* amorphous Si46Se54: r2SCAN with HSE06's shift (remark: a learned potential made the glass) index of refraction at 1550 nm 2.411
* a-S₂₈Se₂₅Ge₂₄As₂₃: r2SCAN with HSE06's shift (remark: a learned potential made the glass) index of refraction at 1550 nm 2.599
* a-Te₈₅Se₉Sb₆: r2SCAN with HSE06's shift (remark: a learned potential made the glass) index of refraction at 1550 nm 4.884
* a-Ge₄₃Te₃₂Sb₂₅: r2SCAN with HSE06's shift (remark: a learned potential made the glass) index of refraction at 1550 nm 5.333
* a-Te₃₅Se₂₉Ge₂₁P₁₅: r2SCAN with HSE06's shift (remark: a learned potential made the glass) index of refraction at 1550 nm 3.577
* amorphous As22Ge14Se64: r2SCAN with HSE06's shift (remark: a learned potential made the glass) index of refraction at 1550 nm 2.636
* a-Ge₄₀S₃₃Te₂₇: r2SCAN with HSE06's shift (remark: a learned potential made the glass) index of refraction at 1550 nm 3.158
* a-Te₃₅Ge₃₄Se₃₁: r2SCAN with HSE06's shift (remark: a learned potential made the glass) index of refraction at 1550 nm 3.423
* a-Ge₄₀Te₃₇Sb₂₃: r2SCAN with HSE06's shift (remark: a learned potential made the glass) index of refraction at 1550 nm 5.217
* a-Se₄₄Sb₂₉Ge₁₄Te₁₃: r2SCAN with HSE06's shift (remark: a learned potential made the glass) index of refraction at 1550 nm 3.584
* amorphous Si35Ge34Te31: r2SCAN with HSE06's shift (remark: a learned potential made the glass) index of refraction at 1550 nm 4.263
* a-Se₆₀Sb₂₃Ga₁₇: r2SCAN with HSE06's shift (remark: a learned potential made the glass) index of refraction at 1550 nm 2.934